| Crystal | Space group | Case | Functional | Result |
|---|---|---|---|---|
| Ga₃PAs₂ | I-4m2 | - | PBE | elastic Debye temperature θD 353.9 K |
| KBaTi₂O₆ | P4/mmm | +0.8% biaxial strain in the (001) plane | LDA | unit cell dimension a 3.943 Å; c-axis lattice parameter 7.826 Å; ρ 5.026 g/cm3; mean nearest-neighbour distance 2.114 Å; minimum first-shell distance around K 2.783 Å; maximum distance from K to its first-shell neighbors 2.788 Å |